First-principles data

With transition-state theory on r²SCAN+rVV10 (no better than guessing on published processes), we obtain for the initial uptake of (ethylcyclopentadienyl)(pyrrolyl)ruthenium with no inhibitor on bare Ru(0001) versus amorphous SiO2 with 4.1 OH per nm² (precursor at 10 Pa) (remark: this method missed its lab check on sticking probabilities; first steps on ideal surfaces, not a film's selectivity; one patch of a glass that a learned potential made; the limits are for a further step that takes 1 s or no time; the slab has a lower form; this approach missed its lab check on selectivity; uptake on Ru(0001) may be too high; uptake on SiO2 is rough) a lower limit of log_10[R$_{uptake}$(Ru(0001))/R$_{uptake}$(SiO$_2$)] at 150 °C of 0.0 and an upper end of the range of log10(rate on Ru(0001) / rate on SiO$_2$) for uptake at 150 °C of 7.1.